formula; space group; functional; remark; result; experiment
NaLi3Te2; P-4m2; LDA; -; "shear modulus (Hill average) 15.07 GPa; Young's modulus (Hill average) 38.29 GPa; elastic constant C11 49.80 GPa; elastic constant C12 15.10 GPa; elastic constant C13 18.34 GPa"; -
Ag3VTe4; P-43m; PET-OMAD-S (machine-learned potential); -; "shear modulus (Hill average) 4.26 GPa; Young's modulus (Hill average) 11.60 GPa; elastic constant C11 25.62 GPa; elastic constant C12 8.19 GPa; elastic constant C44 2.52 GPa; highest zone-centre vibration of the computed cell 264.6 cm⁻¹"; -
In5PSb4; Imm2; PET-MAD-S 1.6 (machine-learned potential); -; "shear modulus (Hill average) 21.77 GPa; Young's modulus (Hill average) 56.42 GPa; Poisson's ratio (Hill average) 0.296; Vickers hardness (empirical estimate) 3.287 GPa; longitudinal speed of sound in a polycrystal 3.692 km/s; transverse speed of sound in a polycrystal 1.987 km/s"; -
Rb2AcYTe2S2; P2/m; PET-MAD-S 1.6 (machine-learned potential); -; "shear modulus (Hill average) 20.62 GPa; Young's modulus (Hill average) 50.59 GPa; highest zone-centre vibration of the computed cell 223.9 cm⁻¹; energy of mixing from Rb2AcYTe4 and Rb2AcYS4 in the P2/m structure 34.78 meV/atom; Poisson's ratio (Hill average) 0.226; longitudinal speed of sound in a polycrystal 3.520 km/s"; -
LaPdGeP; P4/nmm; MACE-MPA-0 (machine-learned potential); -; "shear modulus (Hill average) 37.06 GPa; Young's modulus (Hill average) 96.37 GPa; elastic constant C11 118.8 GPa; elastic constant C12 61.15 GPa; elastic constant C13 56.01 GPa; elastic constant C33 139.8 GPa"; -
ScPtBi; F-43m; LDA; -; "shear modulus (Hill average) 48.87 GPa; Young's modulus (Hill average) 128.8 GPa; elastic constant C11 174.6 GPa; elastic constant C12 89.87 GPa; elastic constant C44 53.75 GPa; Poisson's ratio (Hill average) 0.318"; -
Co2SnGe2; P-3m1; PET-OMat-S (machine-learned potential); -; "shear modulus (Hill average) 35.36 GPa; Young's modulus (Hill average) 96.18 GPa; elastic constant C11 146.0 GPa; elastic constant C12 89.04 GPa; elastic constant C13 74.28 GPa; elastic constant C33 298.0 GPa"; -
Ge; Cmcm; PBEsol; -; "shear modulus (Hill average) 37.78 GPa; Young's modulus (Hill average) 93.43 GPa; Poisson's ratio (Hill average) 0.236; Vickers hardness (empirical estimate) 5.705 GPa; longitudinal speed of sound in a polycrystal 4.722 km/s; transverse speed of sound in a polycrystal 2.774 km/s"; "Ge (Fd-3m): shear modulus 54.8 GPa, Young's modulus 132 GPa, microindentation hardness 7.644 GPa, longitudinal speed of sound 5.41 km/s, transverse speed of sound 3.26 km/s; Ge (diamond cubic, Fd-3m): Poisson's ratio 0.278 (125 to 375 K)"
half-Heusler yttrium platinum antimonide; -; r2SCAN; -; "shear modulus (Hill average) 52.77 GPa; Young's modulus (Hill average) 136.1 GPa; elastic constant C11 177.6 GPa; elastic constant C12 72.86 GPa; elastic constant C44 53.05 GPa; highest zone-centre vibration of the computed cell 204.7 cm⁻¹"; -
TiAl7; P2/m; PBEsol; -; "shear modulus (Hill average) 45.30 GPa; Young's modulus (Hill average) 117.1 GPa; Poisson's ratio (Hill average) 0.293; longitudinal speed of sound in a polycrystal 7.112 km/s; transverse speed of sound in a polycrystal 3.850 km/s; elastic Debye temperature 506.8 K"; -
Na2ScInBr6; R3; PET-MAD-S 1.6 (machine-learned potential); -; "shear modulus (Hill average) 6.74 GPa; Young's modulus (Hill average) 17.91 GPa; elastic constant C11 25.91 GPa; elastic constant C12 14.22 GPa; elastic constant C13 12.93 GPa; elastic constant C33 24.83 GPa"; -
BNbO4; I41/amd; PET-OMAD-S (machine-learned potential); -; "shear modulus (Hill average) 139.3 GPa; Young's modulus (Hill average) 354.4 GPa; elastic constant C11 498.8 GPa; elastic constant C12 32.48 GPa; elastic constant C13 187.3 GPa; elastic constant C33 573.4 GPa"; -
LiBaTlSb2; I-4m2; PET-OMat-S (machine-learned potential); -; "shear modulus (Hill average) 7.41 GPa; Young's modulus (Hill average) 20.50 GPa; elastic constant C11 40.91 GPa; elastic constant C12 18.30 GPa; elastic constant C13 22.45 GPa; elastic constant C33 58.30 GPa"; -
KInGe; P-6m2; MACE-MPA-0 (machine-learned potential); -; "shear modulus (Hill average) 13.26 GPa; Young's modulus (Hill average) 33.81 GPa; elastic constant C11 66.25 GPa; elastic constant C12 30.94 GPa; elastic constant C13 9.27 GPa; elastic constant C33 26.65 GPa"; -
CuAgCdSnS4; I-4; vdW-DF-cx; -; "shear modulus (Hill average) 15.86 GPa; Young's modulus (Hill average) 44.20 GPa; highest zone-centre vibration of the computed cell 324.5 cm⁻¹; energy of mixing from Cu2CdSnS4 and Ag2CdSnS4 in the I-42m structure -2.082 meV/atom; Poisson's ratio (Hill average) 0.393; longitudinal speed of sound in a polycrystal 4.304 km/s"; -
Cu2HgSnS2Se2; Fmm2; MACE-MPA-0 (machine-learned potential); -; "shear modulus (Hill average) 17.94 GPa; Young's modulus (Hill average) 48.44 GPa; Poisson's ratio (Hill average) 0.350; longitudinal speed of sound in a polycrystal 3.644 km/s; transverse speed of sound in a polycrystal 1.750 km/s; elastic Debye temperature 204.0 K"; -
AgCuSc2Se4; I-42m; PET-MAD-S 1.6+D3(BJ) (machine-learned potential); -; "shear modulus (Hill average) 8.65 GPa; Young's modulus (Hill average) 24.76 GPa; elastic constant C11 69.02 GPa; elastic constant C12 60.24 GPa; elastic constant C13 53.74 GPa; elastic constant C33 64.52 GPa"; -
Zn3PI3; Pm; PET-OMAD-S (machine-learned potential); -; "shear modulus (Hill average) 16.98 GPa; Young's modulus (Hill average) 42.67 GPa; Poisson's ratio (Hill average) 0.256; longitudinal speed of sound in a polycrystal 3.220 km/s; transverse speed of sound in a polycrystal 1.843 km/s; elastic Debye temperature 198.8 K"; -
HfLuB4; Pmmm; PET-OMAD-S (machine-learned potential); -; "shear modulus (Hill average) 199.3 GPa; Young's modulus (Hill average) 469.1 GPa; Poisson's ratio (Hill average) 0.177; longitudinal speed of sound in a polycrystal 6.856 km/s; transverse speed of sound in a polycrystal 4.297 km/s; elastic Debye temperature 650.3 K"; -
SnHf2SiO8; C2/m; PET-OMat-S (machine-learned potential); -; "shear modulus (Hill average) 109.8 GPa; Young's modulus (Hill average) 279.2 GPa; Poisson's ratio (Hill average) 0.271; longitudinal speed of sound in a polycrystal 6.764 km/s; transverse speed of sound in a polycrystal 3.789 km/s; elastic Debye temperature 557.4 K"; -
RbNa2P; R-3m; SevenNet-0 (machine-learned potential); doubtful: it relaxed to a cell whose proportions differ from the given one's by over 8%; "shear modulus (Hill average) 6.76 GPa; Young's modulus (Hill average) 16.67 GPa; elastic constant C11 38.04 GPa; elastic constant C12 9.75 GPa; elastic constant C13 -0.60 GPa; elastic constant C33 14.84 GPa"; -
ZrIr2In; I4/mmm; PET-OMAD-S (machine-learned potential); -; "shear modulus (Hill average) 88.37 GPa; Young's modulus (Hill average) 231.3 GPa; elastic constant C11 283.8 GPa; elastic constant C12 147.7 GPa; elastic constant C13 165.6 GPa; elastic constant C33 290.9 GPa"; -
Ti3RhPt2; P4/mmm; PET-OMat-S (machine-learned potential); -; "shear modulus (Hill average) 63.10 GPa; Young's modulus (Hill average) 169.9 GPa; elastic constant C11 273.0 GPa; elastic constant C12 118.1 GPa; elastic constant C13 147.9 GPa; elastic constant C33 292.0 GPa"; -
ScPdSn; F-43m; MACE-MPA-0 (machine-learned potential); -; "shear modulus (Hill average) 27.70 GPa; Young's modulus (Hill average) 74.22 GPa; elastic constant C11 105.5 GPa; elastic constant C12 63.14 GPa; elastic constant C44 33.17 GPa; Poisson's ratio (Hill average) 0.340"; -
Cs2SnS2O8; R-3m; MACE-MPA-0 (machine-learned potential); -; "shear modulus (Hill average) 9.57 GPa; Young's modulus (Hill average) 25.47 GPa; elastic constant C11 53.55 GPa; elastic constant C12 30.61 GPa; elastic constant C13 12.42 GPa; elastic constant C33 28.48 GPa"; -
Y5Ta2O12; C2/m; SevenNet-l3i5 (machine-learned potential); -; "shear modulus (Hill average) 61.81 GPa; Young's modulus (Hill average) 163.0 GPa; highest zone-centre vibration of the computed cell 789.6 cm⁻¹; Poisson's ratio (Hill average) 0.319; longitudinal speed of sound in a polycrystal 6.056 km/s; transverse speed of sound in a polycrystal 3.124 km/s"; -
VMoPt4; Pmmm; PET-MAD-S 1.6 (machine-learned potential); -; "shear modulus (Hill average) 113.7 GPa; Young's modulus (Hill average) 292.9 GPa; Poisson's ratio (Hill average) 0.288; longitudinal speed of sound in a polycrystal 4.696 km/s; transverse speed of sound in a polycrystal 2.561 km/s; elastic Debye temperature 346.3 K"; -
CaMgIn2; Fm-3m; SOGGA11; -; "shear modulus (Hill average) 10.78 GPa; Young's modulus (Hill average) 29.13 GPa; elastic constant C11 47.91 GPa; elastic constant C12 25.05 GPa; elastic constant C44 10.37 GPa; Poisson's ratio (Hill average) 0.351"; -
BaPtAs2; P2/m; MACE-MPA-0 (machine-learned potential); -; "shear modulus (Hill average) 22.86 GPa; Young's modulus (Hill average) 59.82 GPa; Poisson's ratio (Hill average) 0.309; longitudinal speed of sound in a polycrystal 3.295 km/s; transverse speed of sound in a polycrystal 1.734 km/s; elastic Debye temperature 194.0 K"; -
Be3Cd2Zn2Te7; R3m; PET-OMAD-S (machine-learned potential); -; "shear modulus (Hill average) 22.91 GPa; Young's modulus (Hill average) 59.51 GPa; elastic constant C11 79.68 GPa; elastic constant C12 31.04 GPa; elastic constant C13 30.35 GPa; elastic constant C33 103.2 GPa"; -
Ta2V3Ni; R-3m; MACE-MPA-0 (machine-learned potential); -; "shear modulus (Hill average) 77.81 GPa; Young's modulus (Hill average) 206.0 GPa; elastic constant C11 294.5 GPa; elastic constant C12 144.2 GPa; elastic constant C13 138.7 GPa; elastic constant C33 322.2 GPa"; -
Cs3LiBr4; Pm-3m; PBEsol; -; "shear modulus (Hill average) 6.21 GPa; Young's modulus (Hill average) 16.19 GPa; highest zone-centre vibration of the computed cell 99.85 cm⁻¹; Poisson's ratio (Hill average) 0.305; longitudinal speed of sound in a polycrystal 2.503 km/s; transverse speed of sound in a polycrystal 1.327 km/s"; -